GGA-PBEsol gives cubic HgRuRb₂F₆ [No. 225] a largest spin moment on one atom of 1.552 μB.

GGA-PBEsol predicts that cubic V₂LiO₄ [No. 227] (remark: doubtful) has a largest spin moment on one atom of 0.952 μB.